Simulation summary

Crystal	Symmetry	System	Method	Remark	Result
Mg2TiSiO6	R3	-1.2% uniaxial strain along [0001]	DFT-PBEsol	-	mean ε_trans 0.210 %
trigonal ordered In0.5Al0.5N	#156	ε_[0001] = -3%, uniaxial	DFT-PBEsol	doubtful	mean electronic dielectric constant ε_∞ 6.116
triclinic ordered Zr0.25Ti0.75O2	#1	biaxial ε_∥ = +0.5%, (001) plane	DFT-PBE	doubtful	harmonic average of the effective mass of holes over crystal directions 2.940 m_e
trigonal Pb5C4Ge	#156	-	rev-vdW-DF2	-	mass density 8.994 g/cm^3; avg. NN distance r_NN 2.359 Å; a 3.855 Å; unit-cell parameter c 16.59 Å; average Pb-site bond length (first coordination sphere) 2.339 Å
monoclinic PdNiGe2	#11	-	DFT-r2SCAN	doubtful: it includes the strain energy of another functional's geometry	E_f -0.3 eV/atom
orthorhombic ordered CdSe0.5S0.25Te0.25	#25	ε_[100] = -3%, uniaxial	r2SCAN+D3(BJ)	-	CBM effective mass 0.10 m_e
monoclinic ordered Sn0.5Si1.5GeC	#8	ε_[100] = +1%, uniaxial	DFT-PBE	-	a 12.13 Å; length of lattice vector b 3.620 Å; unit-cell parameter c 6.350 Å; mass density 4.489 g/cm^3; avg. NN distance r_NN 2.090 Å; minimum first-shell distance around Si 1.885 Å
monoclinic ordered W0.5Mo0.5Si2	#3	biaxial ε_∥ = -1.6%, (010) plane	DFT-PBEsol	-	V/N 13 Å3/atom